Computed values

We ran r2SCAN on a Zn atom (bonded to 5 O; 3.73 Å from the defect) at interstitial H (charge -1; as H on metal; nearest metals Ga at 1.7 Å, Zn at 1.7 Å, In at 3.0 Å, Ga at 3.0 Å and In at 3.2 Å) in amorphous phase of In-Ga-Zn-O with 2:2:1 cation stoichiometry (remark: such values missed their lab check; a learned potential made the glass; usually not the lowest form at this charge; includes a lasting rearrangement of the glass) and found that its C_Q (e²qQ/h) of ⁶⁷Zn is 30.3 MHz and its electric field gradient asymmetry parameter is 0.15.
When the point defect Ga_{Zr} in monoclinic zirconium(IV) oxide (most stable configuration of each charge state) is calculated with r2SCAN (remark: not checked against measurements), the lowest eigenvalue of the elastic dipole tensor in charge state -1, with the Fermi level at the VBM (positive for lattice expansion) is -10.1 eV, the intermediate principal value of the elastic dipole tensor (positive = expansive) for charge state -1, Fermi level at the VBM is -1.9 eV and the largest principal elastic dipole component, q = -1, Fermi level referenced to and set at the VBM (positive sign for lattice dilation) is 1.7 eV.
We ran r2SCAN+rVV10 on SiF4 precursor or reactant on a fluorinated monoclinic HfO2(-111) surface with 18.3 fluorine atoms per nm² (associative (non-dissociative) adsorption at 0.76 nm⁻²) (remark: the surface is metastable, as it has a lower form) and found that its Bader charge on the adsorbate (net, positive for electron loss) is 0.01 e and its ΔE_vac on adsorption is -0.22 eV.
We ran r2SCAN+rVV10 on Ta(NtBu)(NEt2)3 adsorbed on bare cubic TaN(100), distorted (coverage 0.43 per nm², intact) (remark: this method missed its lab check; the thin slab distorts; the surface is metastable, as it has a lower form) and found that its Ead (negative values indicate attraction to the surface) is -3.88 eV.
We ran rev-vdW-DF2 on CH3C(C)CHC(C)CH3* dissociation to CH3C(C)CHC(C)CH2* + H* at the (0001) surface of ruthenium (remark: this method missed its lab check) and found that its ETS − EIS, with the adsorbed reactant as initial state is 1.02 eV.
When the gas-phase ion-pair formation e⁻ + Hf(SiMe3)Cl3 → HfCl3⁻ + SiMe3⁺ + e⁻ is calculated with B2GP-PLYP-D3(BJ)//ωB97X-D3(BJ) (remark: not checked against measurements), the thermodynamic threshold (T = 0 K) is 7.63 eV.
When Ru(CO)5 adsorbed on Ru/Si-terminated CsCl-type RuSi(110) is calculated with detailed balance with unit sticking on r2SCAN+rVV10//rev-vdW-DF2 (remark: the same calculation in rev-vdW-DF2 missed its lab check on binding energies), the desorption rate constant at 200 °C, log10(k/s⁻¹) is -4.7, the desorption rate constant at 300 °C, log10(k/s⁻¹) is -0.8 and the desorption rate constant at 400 °C, log10(k/s⁻¹) is 2.0.
We ran LAK on r2SCAN geometries on an O atom (bonded to 1 In and 3 Zn at 1.99 to 2.13 Å) in amorphous In-Zn oxide (In:Zn = 1:1) (defect-free, quenched sample 3) (remark: such values missed their lab check; a learned potential made the glass) and found that its ¹⁷O quadrupole coupling constant (C_Q) is -2.67 MHz.
When a Vac_{Al}-H_{i} pair in wurtzite aluminium nitride (charge -1, spin 1/2, about Cs symmetry, nucleus: Al with 4 N at 1.89 to 1.91 Å, 2.8 Å from the atom with the most spin) is calculated with PBEsol on HSE06 geometries (remark: the isotropic part lacks core polarization), the isotropic hyperfine parameter a for ²⁷Al is 5.44 MHz and the axial hyperfine coupling constant b of ²⁷Al with A∥ = a + 2b is 0.43 MHz.
We ran PBEsol + defect scattering theory on the point defect Si_{Mo} in tetragonal MoSi2 (moly disilicide) (I4/mmm) (remark: not checked against measurements; only the initial slope, as a whole at.% may add far less; may not be converged with the cell's size) and found that its Tr(Δρ0)/(3c) (c → 0) is 259 μΩ cm per at.%.
We ran optB88-vdW//rev-vdW-DF2 on the elementary step MoCl5* + B* → MoCl4* + BCl* on Mo(110) (remark: this method puts whole depositions too far uphill) and found that its ΔE_rxn (species adsorbed separately) is -0.73 eV.
When a surface O atom (bonded to 3 Ti, and to Mo of the adsorbate; 1.3 Å below the adsorbate-free surface's top heavy atom) beside the adsorbed product of the step MoO2Cl2 → MoO2Cl* + Cl* on TiO2(110) (rutile, clean surface) (adsorbed at an areal density of 0.87/nm²) is calculated with r2SCAN on r2SCAN+rVV10 geometries (remark: the product may have lower forms), the Bader effective charge of oxygen in the ground state is -1.23 e and the Bader charge of O with the core hole (hole charge included) is -0.80 e.
When interstitial C next to interstitial H in diamond cubic Si (Fd-3m) (charge 0, spin 1/2, about C1 symmetry, nucleus: Si with 1 C at 1.91 Å and 3 Si at 2.32 to 2.44 Å, 2.77 Å from the atom with the most spin) is calculated with PBEsol on HSE06 geometries (remark: the isotropic part lacks core polarization), the isotropic ²⁹Si hyperfine parameter A_iso is -41.5 MHz and the b(²⁹Si) (A∥ = a + 2b) is -0.66 MHz.
When an O atom (bonded to 2 In at 2.09 to 2.10 Å and 1 Hf at 2.16 Å; 4.0 Å from the defect's centre; 1.4 Å into the amorphous In2O3 from the interface) at an O vacancy with added 2 F (charge 0; 0.8 Å into the amorphous In2O3 from the interface) in a stack of all-amorphous HfO2-on-In2O3 stack is calculated with PBEsol ΔSCF on HSE06 geometries (remark: atoms' shifts narrowly missed their lab check; one small model of the interface), the defect-induced shift in the O 1s binding energy of the same atom is -0.44 eV, the initial-state O 1s binding energy shift relative to the same atom in the defect-free structure is -0.59 eV and the contribution of final-state screening to the oxygen 1s XPS shift compared with the same atom without the defect is 0.15 eV.
We ran r2SCAN+rVV10 on monolayer SnSe2 on a polar monolayer of α-In2Se3-type In2S3 (1×1 on 1×1 cells, the polar layer strained to fit, the polar layer's dipole away from SnSe2, which lies on its sixfold side) (remark: not checked against measurements) and found that its VB offset (positive when the SnSe2 edge lies above the polar layer's) is 0.968 eV, its valence band edge Ev of SnSe2 referenced to the vacuum level beneath the polar layer is -4.734 eV, its energy of the SnSe2 conduction band minimum minus that of the polar layer is 0.395 eV and its conduction band minimum of SnSe2 relative to the vacuum level below the polar layer is -3.615 eV.
We ran HSE06 (partly with r2SCAN force constants) + T-matrix and Boltzmann transport on the point defect F_{O} in rutile germanium(IV) oxide (q = +1, defect density 1×10²⁰ cm⁻³, without phonon-carrier scattering) (remark: the same calculation in r2SCAN missed its lab check on dopants that give free carriers) and found that its mean phonon-defect scattering rate τ⁻¹ at 1.5 THz from the mass perturbation VM alone is 0.00025 ns⁻¹, its mean phonon-defect scattering rate τ⁻¹ at 2 THz from the mass perturbation VM alone is 0.00078 ns⁻¹, its mean phonon-defect scattering rate τ⁻¹ at 3 THz from the mass perturbation VM alone is 0.0037 ns⁻¹, its mean phonon-defect scattering rate τ⁻¹ at 4 THz from the mass perturbation VM alone is 0.010 ns⁻¹, its mean phonon-defect scattering rate τ⁻¹ at 6 THz from the mass perturbation VM alone is 0.084 ns⁻¹ and its mean phonon-defect scattering rate τ⁻¹ at 8 THz from the mass perturbation VM alone is 0.76 ns⁻¹.
We ran HSE06 on F on O's site in HfSiO4 (I41/amd) (in its lowest form at each charge) (remark: a doubtful state; not checked against measurements) and found that its lowest eigenvalue of the elastic dipole tensor in charge state -1, with the Fermi level at the VBM (positive for lattice expansion) is 3.2 eV, its intermediate principal value of the elastic dipole tensor (positive = expansive) for charge state -1, Fermi level at the VBM is 5.1 eV and its largest principal elastic dipole component, q = -1, Fermi level referenced to and set at the VBM (positive sign for lattice dilation) is 17.2 eV.
When the reaction Si-O + H2O → Si-OH + H-O of one molecule with one Si-O bond in normal-density amorphous SiO2 generated by bond switching (at one 1.64 Å bond picked for a low product, with the attacked Si bonded to 4 O, and the leaving O to 2 Si at an angle of 143° to the bond, at the transition state) is calculated with r2SCAN+rVV10 (remark: the glass is a bond-switching model), the net Bader charge of the silicon atom under attack is 3.23 e, the QTAIM charge of the leaving O atom is -1.54 e, the Bader charge on the O atom of the molecule is -1.38 e and the Bader charge on the transferred H atom is 0.65 e.
When the reaction 3 Ir(acac)3(g) + 5/2 Si2H6(g) → Ir3Si5(s) + 9/2 CH3CHCH2(g) + 9 CH2CO(g) + 9/2 C2H4(g) + 9/2 CO2(g) + 15/2 H2(g) (acac: acetylacetonate) is calculated with ωB97M-V with measured sublimation enthalpies and rev-vdW-DF2's formation energy of the solid (remark: this method missed its lab check), the ΔrH(298 K) is 7.52 eV.
When the (5 -1 1) surface of NiAl (Pm-3m) (unreconstructed, vicinal to Al-ended (100), third lowest-energy edge termination in PBEsol at midway chemical potentials, whose least coordinated atom is Al with 4 neighbours, with 1 more Al atom per period than the crystal and its terraces would have) is calculated with RPBE on rescaled PBEsol geometries (remark: not checked against measurements), the vacuum work function is 4.1 eV.
We ran r2SCAN-D4//ωB97X-D3(BJ) on the gas-phase dissociative electron attachment e⁻ + TiCpMe2 → TiCpMe + CH3⁻ (remark: not checked against measurements) and found that its thermodynamic threshold (T = 0 K) is 2.56 eV.
When the reaction Si-CH3 + HCl → Si-Cl + CH4 of one molecule with one Si-CH3 bond in organosilicate glass (SiCOH) with one methyl group to each Si (modelled as Si22C22O33H66) (lowest found in a search over such bonds) is calculated with r2SCAN on r2SCAN+rVV10 geometries (remark: barely checked against measurements; the glass is a bond-switching model; probably about 0.2 eV too low, to judge by coupled cluster on molecules), the transition state energy ETS (referenced to the free gas and pristine glass) is 1.40 eV.
When polar orthorhombic (Pca21) Hf0.5Zr0.5O2 with Ge on 6.25% of the cation sites ((001) film at -2% biaxial strain, one quasi-random Hf15Zr15Ge2O64 cell, uniform polarization reversal through the tetragonal structure) is calculated with r2SCAN (remark: not checked against measurements), the energy barrier for polarization reversal is 41.3 meV per formula unit, the energy difference between the reversed and initial states at fixed dopant positions is 10.5 meV per formula unit and the ferroelectric polarization Ps along c, half of the total reversal 2P_s is 50.6 μC cm⁻².
When a Ta atom (bonded to 5 F, and to O of the surface) of intact adsorbed TaF5 on hydroxylated α-Al2O3(0001) surface with 15.3 bridging OH groups per nm² (adsorbed at an areal density of 0.73/nm²) is calculated with PBEsol ΔSCF on r2SCAN+rVV10 geometries (remark: not checked against measurements; a bond of the surface opens; less sure, as electrons probably drifted into a level that the hole pulls down; less sure for a transition metal in a compound), the ΔBE(Ta 4f7/2) vs. gas-phase TaF5 (reference Ta bonded to 5 F) is -3.34 eV.